compound & space group & system & functional & shortest O-Mo distance [Å] \\
\hline
Mo & Im-3m & Ru-O pair (Ru on Mo's site and interstitial O), 108-site supercell, 2.95 Å apart, sharing 2 host neighbours, O beside 4 Mo & r²SCAN & 1.96 \\